Boltzmann equation in r2SCAN+U gives BeGa2O4 in Pnma, orthorhombic a κ_C/(κ_P + κ_C) at T = 300 K (r2SCAN+U phonon BTE) of 5.02 %, a ratio of maximum to minimum directional lattice thermal conductivity at 300 K from the Boltzmann transport equation with r2SCAN+U of 1.94, a lattice thermal conductivity along the least conductive direction at 300 K (r2SCAN+U) of 7.30 W/(m K), a mean fractional linewidth ⟨Γ/ω⟩ at T = 300 K from the r2SCAN+U phonon Boltzmann equation of 1.57 % and a κ_l,avg (300 K, phonon BTE, r2SCAN+U) of 10.76 W/(m K).
Boltzmann equation in r2SCAN+U gives Al2MoO6 in P4_2/mnm, tetragonal a κ_C/(κ_P + κ_C) at T = 300 K (r2SCAN+U phonon BTE) of 5.61 %, a ratio of maximum to minimum directional lattice thermal conductivity at 300 K from the Boltzmann transport equation with r2SCAN+U of 1.17, a r2SCAN+U BTE phonon thermal conductivity κ_ph in the direction of poorest heat conduction at 300 K of 11.45 W/(m K), a mean fractional linewidth ⟨Γ/ω⟩ at T = 300 K from the r2SCAN+U phonon Boltzmann equation of 1.85 % and an average lattice thermal conductivity at 300 K (r2SCAN+U) of 12.8 W/(m K).
Boltzmann equation in r2SCAN+U gives BaFe(PO4)2 in C2/m a κ_C/(κ_P + κ_C) at T = 300 K (r2SCAN+U phonon BTE) of 16.85 % and an average frequency-normalised phonon broadening at 300 K at the r2SCAN+U level of 3.9 %.
Boltzmann equation in r2SCAN+U gives Hg2Mn3O8 in C2/m, monoclinic a κ_C/(κ_P + κ_C) at T = 300 K (r2SCAN+U phonon BTE) of 6.00 % and a mean fractional linewidth ⟨Γ/ω⟩ at T = 300 K from the r2SCAN+U phonon Boltzmann equation of 1.50 %.
Boltzmann equation in r2SCAN+U predicts that MgCrV(PO4)2(OH)2 in P-1, triclinic has a κ_C/(κ_P + κ_C) at T = 300 K (r2SCAN+U phonon BTE) of 3.60 % and a mean fractional linewidth ⟨Γ/ω⟩ at T = 300 K from the r2SCAN+U phonon Boltzmann equation of 1.55 %.
Boltzmann equation in r2SCAN+U predicts that Ba2Co(SO3)3 in P-1, triclinic has a κ_C/(κ_P + κ_C) at T = 300 K (r2SCAN+U phonon BTE) of 26.07 % and an average frequency-normalised phonon broadening at 300 K at the r2SCAN+U level of 4.5 %.
Boltzmann equation in r2SCAN+U gives Li4Ni3Ti3Sb2O16 in Cm, monoclinic a κ_C/(κ_P + κ_C) at T = 300 K (r2SCAN+U phonon BTE) of 14.23 % and a mean fractional linewidth ⟨Γ/ω⟩ at T = 300 K from the r2SCAN+U phonon Boltzmann equation of 3.17 %.
Boltzmann equation in r2SCAN+U gives Fe13O15 in P-1 a κ_C/(κ_P + κ_C) at T = 300 K (r2SCAN+U phonon BTE) of 20.06 % and a mean fractional linewidth ⟨Γ/ω⟩ at T = 300 K from the r2SCAN+U phonon Boltzmann equation of 3.35 %.
Boltzmann equation in r2SCAN+U predicts that MnTaO4 in P-1, triclinic has a κ_C/(κ_P + κ_C) at T = 300 K (r2SCAN+U phonon BTE) of 4.29 % and a mean fractional linewidth ⟨Γ/ω⟩ at T = 300 K from the r2SCAN+U phonon Boltzmann equation of 1.56 %.
Boltzmann equation in r2SCAN+U predicts that LiNiNbO4 in P4_322, tetragonal has a κ_C/(κ_P + κ_C) at T = 300 K (r2SCAN+U phonon BTE) of 12.00 % and a mean fractional linewidth ⟨Γ/ω⟩ at T = 300 K from the r2SCAN+U phonon Boltzmann equation of 4.40 %.
Boltzmann equation in r2SCAN+U gives Cu3O2(BO3) in P2_1/c, monoclinic a κ_C/(κ_P + κ_C) at T = 300 K (r2SCAN+U phonon BTE) of 12.18 % and an average frequency-normalised phonon broadening at 300 K at the r2SCAN+U level of 1.6 %.
Boltzmann equation in r2SCAN+U gives LiNi3AlO5 in C2/m, monoclinic a κ_C/(κ_P + κ_C) at T = 300 K (r2SCAN+U phonon BTE) of 7.07 % and an average frequency-normalised phonon broadening at 300 K at the r2SCAN+U level of 1.9 %.